Computed values

PBEsol gives the band of the symmetric Si-Cl stretch of Cl bonded to Si (mixed with the motion of the slab's own bonds; Si-Si stretch of Si bonded to three Cl and Si; one mode per cell) at the reacting site after the step SiHCl3(g) → SiCl3* + H* (at the two atoms of one dimer (bare Si and bare Si)) on bare silicon (001) surface with a 2×1 reconstruction (A_cell = 2.4 nm²) (remark: not checked against measurements; the product may have lower forms; less sure, as it couples to atoms that were held; rough, from few k-points) an IR intensity per cell summed over both in-plane directions of 12 km/mol.
PBEsol predicts that the band of the torsion of OH bonded to Si (the higher in wavenumber of 2 such; one mode per cell) at the reacting site after the step O-H* + SiPh(OMe)3 → O-SiPh(OMe)2* + MeOH on (101)-oriented alpha-cristobalite SiO2 with 4.9 Q3 Si-OH surface sites per nm² (A_cell = 1.6 nm²) (remark: not checked against measurements; the product may have lower forms) has an IR intensity per cell with the field normal to the surface of 2.1 km/mol.